{"compound": "rhombohedral YMgPt4Al2", "space_group": "R-3m, No. 166", "method": "DFT-r2SCAN", "average atomic basin volume of yttrium from Bader analysis [Å^3]": 14.8, "average atomic basin volume of magnesium from Bader analysis [Å^3]": 4.6, "average atomic basin volume of platinum from Bader analysis [Å^3]": 26.0, "average atomic basin volume of aluminum from Bader analysis [Å^3]": 6.1}
{"compound": "trigonal NaLiThBr6", "space_group": "P-31c, No. 163", "method": "r2SCAN+rVV10", "average atomic basin volume of sodium from Bader analysis [Å^3]": 9.8, "average atomic basin volume of lithium from Bader analysis [Å^3]": 3.9, "average atomic basin volume of thorium from Bader analysis [Å^3]": 21.2, "average atomic basin volume of bromine from Bader analysis [Å^3]": 40.2}
{"compound": "monoclinic AuNb2Se6", "space_group": "C2/m, No. 12", "method": "r2SCAN+rVV10", "average atomic basin volume of gold from Bader analysis [Å^3]": 21.5, "average atomic basin volume of niobium from Bader analysis [Å^3]": 13.1, "average atomic basin volume of selenium from Bader analysis [Å^3]": 26.0}
{"compound": "monoclinic Sr2ScWO6", "space_group": "P2_1/c, No. 14", "method": "r2SCAN+U", "average atomic basin volume of strontium from Bader analysis [Å^3]": 16.0, "average atomic basin volume of scandium from Bader analysis [Å^3]": 8.1, "average atomic basin volume of tungsten from Bader analysis [Å^3]": 9.4, "average atomic basin volume of oxygen from Bader analysis [Å^3]": 13.4}
{"compound": "triclinic C20H22CuO4", "space_group": "P-1, No. 2", "method": "r2SCAN+rVV10", "average atomic basin volume of copper from Bader analysis [Å^3]": 11.8, "average atomic basin volume of hydrogen from Bader analysis [Å^3]": 6.8, "average atomic basin volume of carbon from Bader analysis [Å^3]": 9.6, "average atomic basin volume of oxygen from Bader analysis [Å^3]": 14.9}
{"compound": "rhombohedral Y3Ir7Zn2", "space_group": "R-3m, No. 166", "method": "DFT-r2SCAN", "average atomic basin volume of yttrium from Bader analysis [Å^3]": 14.3, "average atomic basin volume of iridium from Bader analysis [Å^3]": 20.0, "average atomic basin volume of zinc from Bader analysis [Å^3]": 12.1}
{"compound": "monoclinic C12H16MgO8", "space_group": "P2_1/c, No. 14", "method": "r2SCAN+rVV10", "average atomic basin volume of magnesium from Bader analysis [Å^3]": 4.6, "average atomic basin volume of hydrogen from Bader analysis [Å^3]": 5.6, "average atomic basin volume of carbon from Bader analysis [Å^3]": 9.0, "average atomic basin volume of oxygen from Bader analysis [Å^3]": 14.4}
{"compound": "tetragonal AgCuCdSiSe4", "space_group": "I-4, No. 82", "method": "DFT-r2SCAN", "average atomic basin volume of silver from Bader analysis [Å^3]": 23.0, "average atomic basin volume of copper from Bader analysis [Å^3]": 15.4, "average atomic basin volume of cadmium from Bader analysis [Å^3]": 22.0, "average atomic basin volume of silicon from Bader analysis [Å^3]": 9.3, "average atomic basin volume of selenium from Bader analysis [Å^3]": 30.5}
{"compound": "SrMg4Pd", "space_group": "Pmma", "method": "DFT-r2SCAN", "average atomic basin volume of strontium from Bader analysis [Å^3]": 23.4, "average atomic basin volume of magnesium from Bader analysis [Å^3]": 17.7, "average atomic basin volume of palladium from Bader analysis [Å^3]": 55.7}
{"compound": "ErMn12", "space_group": "I-4m2", "method": "DFT-r2SCAN", "average atomic basin volume of erbium from Bader analysis [Å^3]": 16.6, "average atomic basin volume of manganese from Bader analysis [Å^3]": 15.7}
{"compound": "orthorhombic NaCu2NbS4", "space_group": "Ama2, No. 40", "method": "DFT-r2SCAN", "average atomic basin volume of sodium from Bader analysis [Å^3]": 11.0, "average atomic basin volume of copper from Bader analysis [Å^3]": 13.8, "average atomic basin volume of niobium from Bader analysis [Å^3]": 13.9, "average atomic basin volume of sulfur from Bader analysis [Å^3]": 32.7}
{"compound": "tetragonal Nb2IrAu", "space_group": "P4/mmm, No. 123", "method": "DFT-r2SCAN", "average atomic basin volume of niobium from Bader analysis [Å^3]": 13.7, "average atomic basin volume of iridium from Bader analysis [Å^3]": 18.7, "average atomic basin volume of gold from Bader analysis [Å^3]": 20.4}
{"compound": "monoclinic copper germanium selenide (Cu2GeSe3)", "space_group": "Cc, No. 9", "method": "DFT-r2SCAN", "average atomic basin volume of copper from Bader analysis [Å^3]": 15.1, "average atomic basin volume of germanium from Bader analysis [Å^3]": 17.0, "average atomic basin volume of selenium from Bader analysis [Å^3]": 27.4}
{"compound": "rhombohedral ZnGeAsP", "space_group": "R3m, No. 160", "method": "DFT-r2SCAN", "average atomic basin volume of zinc from Bader analysis [Å^3]": 14.8, "average atomic basin volume of germanium from Bader analysis [Å^3]": 18.8, "average atomic basin volume of arsenic from Bader analysis [Å^3]": 27.1, "average atomic basin volume of phosphorus from Bader analysis [Å^3]": 24.9}
{"compound": "Ba2Ni5Ge4", "space_group": "C2/m", "method": "DFT-r2SCAN", "average atomic basin volume of barium from Bader analysis [Å^3]": 27.5, "average atomic basin volume of nickel from Bader analysis [Å^3]": 14.2, "average atomic basin volume of germanium from Bader analysis [Å^3]": 21.1}
{"compound": "rhombohedral Ba2Pd5Zn12", "space_group": "R-3m, No. 166", "method": "DFT-r2SCAN", "average atomic basin volume of barium from Bader analysis [Å^3]": 25.8, "average atomic basin volume of palladium from Bader analysis [Å^3]": 18.1, "average atomic basin volume of zinc from Bader analysis [Å^3]": 16.4}
{"compound": "rhombohedral RbTl2ScBr6", "space_group": "R-3, No. 148", "method": "r2SCAN+rVV10", "average atomic basin volume of rubidium from Bader analysis [Å^3]": 28.7, "average atomic basin volume of thallium from Bader analysis [Å^3]": 35.9, "average atomic basin volume of scandium from Bader analysis [Å^3]": 10.3, "average atomic basin volume of bromine from Bader analysis [Å^3]": 39.5}
{"compound": "rhombohedral Sc7RhCl12", "space_group": "R-3, No. 148", "method": "DFT-r2SCAN", "average atomic basin volume of scandium from Bader analysis [Å^3]": 11.1, "average atomic basin volume of rhodium from Bader analysis [Å^3]": 30.5, "average atomic basin volume of chlorine from Bader analysis [Å^3]": 30.1}
{"compound": "trigonal AgInP2Se6", "space_group": "P-31c, No. 163", "method": "r2SCAN+rVV10", "average atomic basin volume of silver from Bader analysis [Å^3]": 19.5, "average atomic basin volume of indium from Bader analysis [Å^3]": 17.0, "average atomic basin volume of phosphorus from Bader analysis [Å^3]": 15.0, "average atomic basin volume of selenium from Bader analysis [Å^3]": 29.7}
{"compound": "tetragonal ScW2Mo3", "space_group": "P4/mmm, No. 123", "method": "DFT-r2SCAN", "average atomic basin volume of scandium from Bader analysis [Å^3]": 10.9, "average atomic basin volume of tungsten from Bader analysis [Å^3]": 16.8, "average atomic basin volume of molybdenum from Bader analysis [Å^3]": 18.2}
{"compound": "monoclinic Na2HfSi4O11", "space_group": "C2/c, No. 15", "method": "DFT-r2SCAN", "average atomic basin volume of sodium from Bader analysis [Å^3]": 9.4, "average atomic basin volume of hafnium from Bader analysis [Å^3]": 9.9, "average atomic basin volume of silicon from Bader analysis [Å^3]": 2.8, "average atomic basin volume of oxygen from Bader analysis [Å^3]": 17.6}
{"compound": "2H-NbS2", "space_group": "P63/mmc", "method": "r2SCAN+rVV10", "average atomic basin volume of niobium from Bader analysis [Å^3]": 12.6, "average atomic basin volume of sulfur from Bader analysis [Å^3]": 23.0}
{"compound": "hexagonal Hf3CuAl3Si2", "space_group": "P-62m, No. 189", "method": "DFT-r2SCAN", "average atomic basin volume of hafnium from Bader analysis [Å^3]": 14.8, "average atomic basin volume of copper from Bader analysis [Å^3]": 22.5, "average atomic basin volume of aluminum from Bader analysis [Å^3]": 9.3, "average atomic basin volume of silicon from Bader analysis [Å^3]": 25.0}
{"compound": "monoclinic diammonium squarate ((NH4)2C4O4)", "space_group": "P2_1/c, No. 14", "method": "r2SCAN+rVV10", "average atomic basin volume of carbon from Bader analysis [Å^3]": 7.5, "average atomic basin volume of hydrogen from Bader analysis [Å^3]": 2.5, "average atomic basin volume of oxygen from Bader analysis [Å^3]": 17.2, "average atomic basin volume of nitrogen from Bader analysis [Å^3]": 15.3}
{"compound": "tetragonal La2MgSb2", "space_group": "P4/mbm, No. 127", "method": "r2SCAN+rVV10", "average atomic basin volume of lanthanum from Bader analysis [Å^3]": 24.9, "average atomic basin volume of magnesium from Bader analysis [Å^3]": 18.1, "average atomic basin volume of antimony from Bader analysis [Å^3]": 41.5}
{"compound": "Tutton salt Tl2Mn(SO4)2·6H2O", "method": "r2SCAN+U+rVV10", "average atomic basin volume of thallium from Bader analysis [Å^3]": 30.1, "average atomic basin volume of manganese from Bader analysis [Å^3]": 10.2, "average atomic basin volume of hydrogen from Bader analysis [Å^3]": 1.6, "average atomic basin volume of sulfur from Bader analysis [Å^3]": 3.6, "average atomic basin volume of oxygen from Bader analysis [Å^3]": 16.9}
{"compound": "monoclinic C9H4S4", "space_group": "C2/c, No. 15", "method": "r2SCAN+rVV10", "average atomic basin volume of carbon from Bader analysis [Å^3]": 10.6, "average atomic basin volume of hydrogen from Bader analysis [Å^3]": 6.8, "average atomic basin volume of sulfur from Bader analysis [Å^3]": 25.8}
{"compound": "cubic ScRuIn3", "space_group": "Pm-3m, No. 221", "method": "DFT-r2SCAN", "average atomic basin volume of scandium from Bader analysis [Å^3]": 12.2, "average atomic basin volume of ruthenium from Bader analysis [Å^3]": 21.9, "average atomic basin volume of indium from Bader analysis [Å^3]": 21.8}
{"compound": "rhombohedral Y8P3NSe3", "space_group": "R-3m, No. 166", "method": "DFT-r2SCAN", "average atomic basin volume of yttrium from Bader analysis [Å^3]": 17.9, "average atomic basin volume of phosphorus from Bader analysis [Å^3]": 31.8, "average atomic basin volume of nitrogen from Bader analysis [Å^3]": 19.1, "average atomic basin volume of selenium from Bader analysis [Å^3]": 32.7}
{"compound": "Na2CaP2S6·8H2O", "space_group": "C2/c", "method": "r2SCAN+rVV10", "average atomic basin volume of sodium from Bader analysis [Å^3]": 9.1, "average atomic basin volume of calcium from Bader analysis [Å^3]": 11.7, "average atomic basin volume of hydrogen from Bader analysis [Å^3]": 2.2, "average atomic basin volume of phosphorus from Bader analysis [Å^3]": 11.0, "average atomic basin volume of oxygen from Bader analysis [Å^3]": 17.8, "average atomic basin volume of sulfur from Bader analysis [Å^3]": 31.8}
{"compound": "Ra2LuReO6", "space_group": "Fm-3m", "method": "DFT-r2SCAN", "average atomic basin volume of radium from Bader analysis [Å^3]": 24.4, "average atomic basin volume of lutetium from Bader analysis [Å^3]": 11.5, "average atomic basin volume of rhenium from Bader analysis [Å^3]": 10.2, "average atomic basin volume of oxygen from Bader analysis [Å^3]": 12.9}
{"compound": "monoclinic Rb8Fe2O7", "space_group": "P2_1/c, No. 14", "method": "r2SCAN+U", "average atomic basin volume of rubidium from Bader analysis [Å^3]": 26.9, "average atomic basin volume of iron from Bader analysis [Å^3]": 9.9, "average atomic basin volume of oxygen from Bader analysis [Å^3]": 18.7}